Calculated properties

EuZn7V16O48(0 0 1) slab (C2/m); r2SCAN meta-GGA; work function φ 5.14 eV